Computed values

## MgZn (100) [Pmmn], 4.7 Å film
PBEsol results
vacuum work function: 3.00 eV

## HfNbC2 (11-20) [R-3m], 4.8 Å film
PBE results
vacuum work function: 3.76 eV

## HfMoSi [Pnma], (001) surface, 8.1 Å film
PBEsol results
vacuum work function: 4.38 eV

## FePdNi [Imm2], (010) surface, 8.8 Å film
PBEsol results
vacuum work function: 4.67 eV

## Y2Mn2AlSb (010) [Amm2], 7.9 Å film
r2SCAN results
vacuum work function: 3.36 eV

## CoAl, (100)-cut slab, about 8 Å thick (on the ordered crystal's own axes), with Ge for the outermost Al
PBE results
vacuum work function: 4.46 eV

## NiPS3, sheet
LDA results
remark: doubtful
vacuum work function: 5.21 eV

## ThCoSi3 (100) [I4mm], 8.3 Å film
r2SCAN results
vacuum work function: 3.85 eV